{"compound": "La7In", "space_group": "Fm-3m", "system": "+3% uniaxial strain along [110]", "method": "GGA-PBEsol", "mass per unit volume [g/cm³]": 7.035, "average nearest-neighbour interatomic distance [Å]": 3.545, "shortest center-to-vertex distance in the La coordination polyhedron [Å]": 3.545, "largest La–ligand distance in the first coordination shell [Å]": 3.656, "⟨ε⊥⟩ [%]": -0.761}
{"compound": "C1 Ge6 Si1", "space_group": "P3m1, No. 156", "system": "biaxially strained by +1.5% in the (0001) plane, cell otherwise fixed", "method": "r2SCAN meta-GGA", "remark": "without LO-TO splitting", "ω_max(Γ) [cm-1]": 638}
{"compound": "NbTi2Mo3", "space_group": "Amm2", "method": "r2SCAN meta-GGA", "volume [Å3/atom]": 16.1}
{"compound": "BeAg2GeTe3Se", "space_group": "P1", "method": "r2SCAN meta-GGA", "mass per unit volume [g/cm³]": 5.788, "average nearest-neighbour interatomic distance [Å]": 2.452, "unit-cell edge length a [Å]": 6.150, "unit cell dimension b [Å]": 6.251, "cell parameter along the c axis [Å]": 7.108, "⟨d⟩ from the Ge site to its 4 NNs [Å]": 2.568}
{"compound": "C1 Ta1 Zr3", "space_group": "Pm-3m, No. 221", "system": "constrained to the Ti3TaC lattice", "method": "SevenNet-l3i5 (machine-learned potential)", "lowest zone-center optical phonon frequency (negative if imaginary) [cm-1]": 135.9}
{"compound": "Al2 Sn1 Te1", "space_group": "I-42d, No. 122", "method": "EV93", "hole effective mass (harmonic mean over directions) [mₑ]": 0.353}
{"compound": "Bi3 La3 Se1 Te2 Y3", "space_group": "Cm, No. 8", "method": "r2SCAN+D3(BJ)-ATM", "volume [Å3/atom]": 31.6}
{"compound": "Ca1 Cu2 P2", "space_group": "P-3m1, No. 164", "method": "r2SCAN meta-GGA", "formation energy per atom [eV/atom]": -0.58}
{"compound": "Mg3 S2 Se2 Te2 Zn3", "space_group": "P1, No. 1", "method": "MACE-MPA-0 (machine-learned potential)", "formation energy per atom [eV/atom]": -0.89}
{"compound": "Au3NbSe4", "space_group": "P-43m", "method": "GGA-PBEsol", "hole effective mass (harmonic mean over directions) [mₑ]": 0.400, "arithmetic mean of the Voigt and Reuss shear moduli [GPa]": 18.67, "Young's modulus E in the Hill approximation [GPa]": 47.80, "elastic stiffness c11 [GPa]": 72.61, "elastic stiffness c12 [GPa]": 17.98}
{"compound": "Mo1 P3 Ta1 Ti1", "space_group": "R3, No. 146", "method": "r2SCAN meta-GGA", "mass per unit volume [g/cm³]": 7.628, "average nearest-neighbour interatomic distance [Å]": 2.486, "unit-cell edge length a [Å]": 5.677, "cell parameter along the c axis [Å]": 9.772, "⟨d⟩ from the Ti site to its 6 NNs [Å]": 2.494}
{"compound": "Ca1 H1 Mg1 P1", "space_group": "R-3m, No. 166", "system": "biaxially strained by +2% in the (11-20) plane, cell otherwise fixed", "method": "HSE06 hybrid DFT", "lowest zone-center optical phonon frequency (negative if imaginary) [cm-1]": 112.5}